- a-SiO2 (4.1 OH/nm²), Mo(CO)6 adsorbed on a full inhibitor layer of 1,2,4-triazole (bound by triazole + OH* → C2H2N3* + H2O; 3.4 per nm²), at a gas pressure of 10 Pa, in a 1.45 nm² simulation cell: transition-state theory on r²SCAN+rVV10 (remark: not checked against measurements; one patch of a glass that a learned potential made; the slab has a lower form; with estimated vibrations) log10(θ) at adsorption-desorption equilibrium for the intact molecule, 250 °C, reactions ignored -7.5
- bare W(110) slab, MoCl5 adsorbed on a full inhibitor layer of pyridine (bound by pyridine → C5H4N* + ½ H2; 4.7 per nm²), at a gas pressure of 10 Pa, in a 1.48 nm² simulation cell: transition-state theory on optB88-vdW//r²SCAN+rVV10 (remark: not checked against measurements; each molecule is taken to wait as the bound ion; the adsorbed precursor is ionized, so this holds only at about one per cell; with estimated vibrations) log10(θ) at adsorption-desorption equilibrium for the intact molecule, 400 °C, reactions ignored 0.0
- bare Ru(0001) slab, pentakis(dimethylamido)tantalum adsorbed on a full inhibitor layer of acetylacetone (enol) (bound by Hacac → C5H7O2* + ½ H2; 2.5 per nm²), less one molecule per cell,, at a gas pressure of 10 Pa, in a 1.57 nm² simulation cell: transition-state theory on optB88-vdW//r²SCAN+rVV10 (remark: not checked against measurements; with estimated vibrations) log10(θ) at adsorption-desorption equilibrium for the intact molecule, 250 °C, reactions ignored -4.4